{"formula": "PbHgAg₂S₂Te₂", "sg": "C2, monoclinic", "case": "uniaxially strained by -2% along [010]", "xc": "MACE-MPA-0 (machine-learned potential)", "energy relative to the unstrained cell [meV/atom]": 0.530, "uniaxial stress, positive in tension [GPa]": -0.270}